Compound  Symmetry  Theory  Enthalpy of formation [eV/atom]
Nd2Co3Ga9  No. 63  DFT (PBE)  -0.46